Calculated properties

According to r2SCAN+rVV10, C$_{12}$H$_9$ClN$_2$O$_4$ [P-1] has a hole effective mass m$_h$* at 15° from [100] of 0.82 m_e, a hole mass along an axis tilted 17° from [11−1] of 2.3 m_e and a hole mass along an axis tilted 14° from [1−1−1] of 8.4 m_e.

At the r2SCAN+rVV10 level, RbPb2NpBr8 [P2/m] shows a hole mass along an axis tilted 8° from [101] of 5.8 m_e and a hole mass along an axis tilted 8° from [10−1] of 18 m_e.